Calculations on AlMe2Cl adsorbed on θ-TaN(0001), with a full layer of NH in the places of the next N (non-dissociative adsorption, θ = 1.12 nm⁻²) with rev-vdW-DF2 (remark: an idealized termination) yield a shortest adsorbate–surface Al–N distance of 2.01 Å.